| Formula | Symmetry | Case | Method | Remark | Result |
|---|---|---|---|---|---|
| Li₂MnF₅ | C2/c, No. 15 | V_F⁰ (next to 2 Li and 2 Mn), 32-atom supercell | DD-r²SCANH | doubtful | computed maximum gap around the Fermi energy 3.082 eV |
| BaScAuS₃ | Cmcm, No. 63 | - | r2SCAN | - | computed maximum gap around the Fermi energy 1.643 eV; computed ε(lowest unoccupied) − ε(highest occupied) 1.643 eV |